Simulation summary

Calculations on La14YAl (P4/mmm) with HSE12s yield a DOS within ~0.4 eV of E_F of 1.242 states/eV per atom.
With MACE-MPA-0 (machine-learned potential), we obtain for a neutral Ni-on-Ti antisite in HfTi3Ni4Si4 (P-43m) (24-atom cell, from the pure elements) an energy of formation of 2.23 eV.